Computed values

## wurtzite aluminium nitride, B(Al)–H(i) pair, charge +1, Cs symmetry, local vibrational mode: the 3rd highest of 3
HSE06 at r2SCAN's lattice results
ν_harm: 990 cm-1

## hydroxyl-terminated α-Al2O3(0001) (15.3 μ-OH/nm²), band of the O-H stretch of OH bonded to two Al (the lower in wavenumber of 2 such; one mode per cell) at the reacting site before the step O-H* + SiMe2(NMe2)2 → O-SiMe2(NMe2)* + HNMe2, 1.4 nm² supercell
rev-vdW-DF2 results
remark: such values missed their lab check in r2SCAN+rVV10
ν̃_harm: 3672 cm-1

## diamond cubic elemental silicon, B(Si)–S(Si) pair, charge 0, C3v symmetry, local vibrational mode: the only one, 2-fold degenerate
HSE06 at r2SCAN's lattice results
harmonic vibrational frequency (64-site supercell, single k-point): 722 cm-1

## 4H-SiC(0001) with 1 ML of OH atop the surface Si atoms, band of the Si-O stretch of OH bonded to Si (mixed with the motion of the slab's own bonds; 2 modes per cell) at the reacting site before the step O-H* + SiMe3(NMe2) → O-SiMe3* + HNMe2, 1.0 nm² supercell
r2SCAN+rVV10 results
remark: an idealized termination
intensity-weighted centroid of the harmonic frequencies: 869 cm-1
harmonic wavenumber with deuterium substituted for hydrogen: 868 cm-1